MgZn6S6Se (R3m, No. 160), pressurized to 1.5 GPa
functional: r2SCAN
mean electron mass: 0.20 m_e

Li2PbCrO4 (I-42m, No. 121)
functional: r2SCAN
remark: doubtful
mean electron mass: 1.40 m_e

Sc2In2AlN5 (R3m, No. 160)
functional: TASK
mean electron mass: 0.49 m_e

CsNbO3 (R3m, No. 160)
functional: r2SCAN+D3(BJ)-ATM
mean electron mass: 1.62 m_e

changchengite (IrBiS), -3.6% uniaxial deformation along [001], cell otherwise fixed
functional: r2SCAN
mean electron mass: 0.42 m_e

Sr2CdSeO6 (Fm-3m, No. 225)
functional: PBEsol
mean electron mass: 0.21 m_e

Ba4CuAuSb2 (P4/mmm, No. 123), fixed Ba4CuAuAs2 cell
functional: LDA
remark: doubtful: the gap is so narrow that the bands may be inverted
mean electron mass: 0.13 m_e

C7H7NO3Te (P-1, No. 2)
functional: r2SCAN+D3(BJ)
mean electron mass: 2.97 m_e

POF (P21, No. 4), uniaxially strained by +1.2% along [001]
functional: r2SCAN+D3(BJ)
remark: doubtful
mean electron mass: 1.82 m_e

ordered W0.5Mo0.5O3 (R3m, No. 160), -1.5% biaxial strain in (0001), no Poisson relaxation
functional: r2SCAN
mean electron mass: 0.73 m_e

CAl4Cl6O (R3m, No. 160)
functional: LDA
mean electron mass: 0.86 m_e

CH7N7O4 (Pc), +3.6% biaxial strain in the (001) plane, other dimensions held
functional: HSE06+D3(BJ)
mean electron mass: 6.46 m_e

AlSiO3 (P-31m)
functional: vdW-DF2
mean electron mass: 0.47 m_e

cubic KZnF3, (110) biaxial strain, ε = -1.2%
functional: WC
mean electron mass: 0.44 m_e

C7H7ClO4 (P-1, No. 2), pressurized to 0.5 GPa
functional: r2SCAN+D3(BJ)
remark: doubtful: two programs disagree under rVV10
mean electron mass: 6.34 m_e

Pb3SSeTe (Imm2, No. 44)
functional: BLYP
remark: doubtful
mean electron mass: 0.17 m_e

SrPdO3 (P63/mmc, No. 194)
functional: PBEsol
mean electron mass: 0.92 m_e

C11H24Cl6In2Te2 (P-1, No. 2)
functional: LDA
mean electron mass: 1.53 m_e

CuAg3Zn2Si2S8 (P1, No. 1), +2% uniaxial deformation along [010], cell otherwise fixed
functional: PBEsol
mean electron mass: 0.19 m_e

tetragonal CaTiO3 (I4/mcm)
functional: r2SCAN
remark: doubtful
mean electron mass: 0.88 m_e

C13H6F3I2N (P212121)
functional: rVV10
mean electron mass: 4.29 m_e

SrZrSbPO8 (Cm, No. 8)
functional: AM05
mean electron mass: 0.90 m_e

C14H18Cu2Cl4N2 (C2/m, No. 12)
functional: PBEsol+D3(BJ)
remark: doubtful: the gap is so narrow that the bands may be inverted
mean electron mass: 2.54 m_e

Ag2AlGaSTe3 (P1, No. 1)
functional: HSE06
mean electron mass: 0.15 m_e